HSE06 (relaxed in HSE06) run on O vacancy that has trapped two H in amorphous In–Ga–Zn oxide of composition In:Ga:Zn = 4:2:3, mean over sites (remark: a learned potential made the glass; not checked against measurements) finished: reaction energy per H atom for vacancy filling by H2 gas (negative if favourable), vacancy charge 0 empty and 0 filled, EF at the conduction band minimum = 0.25 eV, reaction energy per H atom for vacancy filling by H2 gas (negative if favourable), vacancy charge +2 empty and 0 filled, EF at the conduction band minimum = 0.33 eV
scalar-relativistic MP2 run on two-atom system of uncharged Al and Re in free space, lowest electronic state found, head-on collision, by centre-of-mass energy (remark: not checked against measurements; lacks spin-orbit coupling, which matters here) finished: classical turning point at 1 eV = 1.941 Å, classical turning point at 3 eV = 1.788 Å, classical turning point at 10 eV = 1.561 Å, classical turning point at 30 eV = 1.314 Å, classical turning point at 100 eV = 1.032 Å
LAK on r²SCAN geometries run on a-GaZnO (Ga:Zn = 1:1), O atom (bonded to 4 Zn; 3.29 Å from the defect) at an O vacancy holding one H (charge -1; as H on metal; the missing O was bonded to 2 Ga and 2 Zn; nearest metals Zn at 1.9 Å, Ga at 2.1 Å, Ga at 2.1 Å, Zn at 2.2 Å and Zn at 3.2 Å) (remark: such values missed their lab check; a learned potential made the glass; metals trap two of the electrons, and in HSE06 such forms are almost never as stable as charge +1) finished: ¹⁷O NMR quadrupolar coupling parameter C_Q = -1.46 MHz
r²SCAN on r²SCAN+rVV10 geometries run on clean (-111) face of HfO2 in the monoclinic phase, Cl atom (in Cl3Si; bonded to Si, and to Hf of the surface; one of 2 alike) of reacted SiCl4 (split into Cl3Si (on Hf and O) and Cl (on Hf)), coverage 0.76 per nm² (remark: other products may be lower) finished: Cl Bader charge (ground state) = -0.73 e, final-state Bader charge of Cl, including the core-hole charge = 0.01 e, core-hole-induced increase in the adsorbate's Bader electron count (overestimates CT) = 0.17, initial-state Cl 2p3/2 CLS range over like atoms (max − min) = 0.05 eV
r²SCAN-D4//PBE0-D3(BJ) run on gas-phase reaction AlH2(iPr-amd) → AlH2(CH3) + CH3CH(CH3)NC(CH3)NCHCH3, iPr-amd: N,N'-diisopropylacetamidinate (remark: the same calculation in ωB97M-V missed its lab check) finished: heat of reaction, ΔH, at 298 K = 275.8 kJ/mol
transition-state theory with Eckart tunneling on PW6B95-D3(BJ)//ωB97X-D3(BJ) run on the gas-phase reaction RuCp2 + C6H5OH → Ru(OC6H5)Cp + CpH, second reactant: a molecular model of a phenolic hydroxyl; surface modeled: an oxidised carbon mask, or a resist (remark: not checked against measurements) finished: log10 k at 100 °C (high-pressure limit, k in cm³ molecule⁻¹ s⁻¹) = -41.2, log10 k at 200 °C (high-pressure limit, k in cm³ molecule⁻¹ s⁻¹) = -35.5, log10 k at 300 °C (high-pressure limit, k in cm³ molecule⁻¹ s⁻¹) = -31.9, log10 k at 400 °C (high-pressure limit, k in cm³ molecule⁻¹ s⁻¹) = -29.3
r²SCAN+rVV10 run on BuPO3H2 adsorbed on bare Cu(111), coverage 0.67 per nm², intact (remark: this method missed its lab check) finished: binding energy to the surface (negative if bound) = -1.35 eV
HSE06 run on zinc-blende Si0.5Ge0.5 [F-43m], defect pair of a missing Si atom and B on the Si site, an ordered alloy, charge 0, spin 1/2, about Cs symmetry, nucleus: Si with 4 Ge at 2.40 to 2.41 Å, 2.41 Å from the atom with the most spin, mean of 2 alike (remark: the isotropic part lacks core polarization) finished: smallest-magnitude principal value of the ²⁹Si hyperfine tensor = -5.17 MHz, middle principal silicon-29 HFC value by magnitude = -7.34 MHz, largest-magnitude principal value of the ²⁹Si hyperfine tensor = -19.9 MHz
HSE06 ΔSCF on r²SCAN geometries run on 4H-SiC [P63mc], defect pair of a F interstitial and Cl on the C site, 4H polytype, charge +2, on the C site with 4 Si at 1.89 Å, atom: F with 3 Si at 1.82 to 2.16 Å, 1 Cl at 2.25 Å and 4 C at 2.31 to 2.35 Å, part of the defect (remark: such values missed their lab check, which had only other elements) finished: F 1s BE shift referenced to the fluorine-on-carbon defect with charge +1 = -0.86 eV
PBE0-D3(BJ)//ωB97X-D3(BJ) run on gaseous Rh(C2H4)Cp finished: triplet energy relative to the singlet state = 26.4 kJ/mol
ωB97M-V//r²SCAN+rVV10 run on amorphous Ta2O5 with 4.7×10¹⁴ OH/cm², reaction SiMe2(NMe2)2 → SiC6H18N2(H)* (in which the surface's O-H bond parts, with what it took from the surface in brackets; SiMe2(NMe2)2 = bis(dimethylamino)dimethylsilane), 1.27 nm² cell (remark: not checked against measurements; one patch of a glass that a learned potential made; the slab has a lower form) finished: reaction energy to the adsorbed products, relative to the separated reactants = -1.63 eV
transition-state theory on ωB97M(2)//PBE0-D3(BJ) run on gas-phase reaction SbH2(NHtBu) → SbH2(NH2) + Me2C=CH2 (remark: not checked against measurements) finished: log10 of the high-pressure-limit rate constant in s⁻¹ at 200 °C = -17.6, log10 of the high-pressure-limit rate constant in s⁻¹ at 300 °C = -12.2, log10 of the high-pressure-limit rate constant in s⁻¹ at 400 °C = -8.4